Computed values

formula & space group & method & result \\
\hline
Y4Ge2BrCl3 & Cm & HSE06+D3(BJ) & calculated energy gap 0.37 eV \\
IrRu & P-6m2 & DFT-PBEsol & enthalpy of formation -0.03 eV per atom \\